Computed values

(100) BaCaZn surface [No. 129], slab thickness = 9.6 Å by r²SCAN -> surface energy σ 0.61 J/m^2
PbTe3 [P4/nmm], (100) surface, 13.4 Å film by rev-vdW-DF2 (remark: doubtful: it includes the strain energy of another functional's geometry) -> surface energy σ 0.33 J/m^2
(100) Ag₅Cu₄ surface [No. 42], slab thickness = 7.8 Å by r²SCAN -> surface energy σ 1.20 J/m^2
NbNiGe [I4/mmm], (001) surface, 6.4 Å film by r²SCAN -> surface energy σ 2.09 J/m^2
ZrAuCu [I4mm], (100) surface, 8.5 Å film by HSE06 (remark: doubtful: it includes the strain energy of another functional's geometry) -> surface energy σ 1.89 J/m^2
(010) Cd₂Hg₃S₃Se₂ surface [No. 44], slab thickness = 6.3 Å by r²SCAN -> surface energy σ 0.32 J/m^2
BaAu2InSn [P4/nmm], (110) surface, 9.8 Å film by r²SCAN -> surface energy σ 0.63 J/m^2
(110) HfTiMoNi surface [No. 99], slab thickness = 11.2 Å by HSE06 (remark: doubtful: it includes the strain energy of another functional's geometry) -> surface energy σ 2.21 J/m^2
(11-20) CaYPt₄In₂ surface [No. 187], slab thickness = 9.1 Å by HSE12 (remark: doubtful: it includes the strain energy of another functional's geometry) -> surface energy σ 1.19 J/m^2
CaMgZn2Al [I-4m2], (100) surface, 10.5 Å film by LDA (remark: doubtful: it includes the strain energy of another functional's geometry) -> surface energy σ 1.02 J/m^2
PbSn5Te6 [C2/m], (010) surface, 6.7 Å film by GGA-PBEsol -> surface energy σ 0.51 J/m^2
(10-10) Nb₆CN₂ surface [No. 162], slab thickness = 4.6 Å by r²SCAN+SOC (remark: doubtful: it includes the strain energy of another functional's geometry) -> surface energy σ 2.66 J/m^2